Computed values

Within r2SCAN, the As atom occupying an interfacial Si site in the NiSi₂(111)/3C-SiC(111) coincidence structure (both slabs Si-terminated) (most stable site, one solute atom per 1.13 nm², matched at 9:13 surface cells, rotated by 13.9°, SiC strained by 2.9% and 2.9%) (remark: an idealized interface, with no sites tried inside the SiC) is found to have a closest As-Ni separation at the solute atom of 2.34 angstrom, a closest As-Si separation at the solute atom of 2.36 angstrom, a Bader charge on the As solute atom of -0.62 e, a m_Hirshfeld of the As solute of 0.00 μ_B and an As solute Voronoi volume of 16.5 Å³.